DFT results

With HSE06, we obtain for HfO8Sn2Zr [Immm, #71] (remark: doubtful: it includes the strain energy of another functional's geometry) a ΔH_mix relative to HfSnO4 (Cmmm) and ZrSnO4 (Cmmm) of 0.100 meV per atom.